[r2SCAN+rVV10] amorphous Si2N2O slab with 1.7 NH2/nm², 3.4 OH/nm² and 3.4 NH/nm² on its surface, C atom (in CF2; bonded to 2 F, and to N and Si of the surface) of reacted CF2 (inserted into a surface Si-N bond), coverage 0.85 per nm² (remark: one small patch, and a learned potential made the glass; the surface is metastable, as it has a lower form; other products may be lower): length of the shortest carbon–fluorine bond = 1.40 Å, d_max(C–F) = 1.42 Å, d(C–N_surf) = 1.40 Å, d(C–Si_surf) = 1.91 Å, height along the surface normal, measured from the adsorbate-free slab's topmost heavy atom = -1.6 Å